{"compound": "SrLaC4(010) slab", "space_group": "#74", "method": "r²SCAN", "work function [eV]": 2.22}
{"compound": "PtBeGe", "space_group": "#216", "method": "r²SCAN", "mean atomic volume [Å³/atom]": 15.3}
{"compound": "α-mercuric sulfide(10-10) slab", "method": "r²SCAN", "specific surface energy [J m⁻²]": 0.16}
{"compound": "Tl2S (thallous sulfide)", "space_group": "#164", "observed": "Tl2S (R-3): density 8.39 g/cm³ (298 K)", "method": "vdW-DF-cx", "D_calc [g/cm^3]": 8.25, "formation energy with respect to competing phases [meV/atom]": 15, "density of states at the Fermi level [per eV per atom]": 0.08}
{"compound": "Mo10Re3Al", "space_group": "#123", "method": "r²SCAN", "magnetic moment [μB per atom]": 0.00}
{"compound": "SrNiSi3", "space_group": "#107", "system": "spin-orbit: if heavy", "method": "r²SCAN", "electrical resistivity due to phonon scattering at 300 K in the direction of highest conductivity (r²SCAN plus any spin-orbit coupling correction) [micro-ohm cm]": 16.67, "maximum-to-minimum directional resistivity ratio from r2SCAN with any spin-orbit coupling correction": 1.93, "phonon-limited electrical resistivity at 77 K from the Ziman formula [micro-ohm cm]": 2.07, "r2SCAN phonon-limited temperature coefficient of resistivity α at 300 K with any correction for spin-orbit coupling [% per K]": 0.394, "electron Drude lifetime τ_D at T = 300 K from r2SCAN, with spin–orbit correction if any [fs]": 10.4, "plasma frequency ω_p (r²SCAN, with any spin-orbit correction) [eV]": 4.86}
{"compound": "Cu3VO4 (copper(I) orthovanadate)", "space_group": "#121", "method": "r2SCAN+U", "heat of formation [eV per atom]": -1.28}
{"compound": "Sr2RhCd", "space_group": "#11", "method": "r²SCAN", "mean imaginary relative permittivity ε″ due to interband transitions in the 800–2500 nm range": 23.5, "volume-normalized absorption cross-section of a small spherical particle in water, averaged over λ = 700–1350 nm [μm² per μm³]": 7.3, "volume-normalized absorption cross-section of a small spherical particle in water, averaged over λ = 400–700 nm [μm² per μm³]": 22.1}